DFT results

gaseous Cu(CH3CH(CH3)O) by ωB97X-D3(BJ) -> total dipole moment 3.99 D
gaseous Sn(O)Me, name: methyloxotin by ωB97M-V without VV10//ωB97X-D3(BJ) -> permanent dipole moment 3.20 D